crystal	symmetry	case	theory	height of the HSE06 conduction band edge above the water reduction level at pH 7 [eV]	OER driving force of photogenerated holes at pH 7 from HSE06 [eV]	lower of the HSE06 driving forces for hydrogen and oxygen evolution at pH 7 [eV]
HgZn3S4	I-42m	(110) surface, against: water	band alignment (HSE06, as a correction to r2SCAN+rVV10)	-0.13	1.33	-0.13